Computed values

Task: estimate the r2SCAN-D4//ωB97X-D3(BJ) result for the gas-phase dissociative ionization e⁻ + HfCl3(OEt) → HfCl3 + OEt⁺ (rearranged) + 2 e⁻ (remark: not checked against measurements).
Answer: Eth (thermochemical, 0 K) 11.62 eV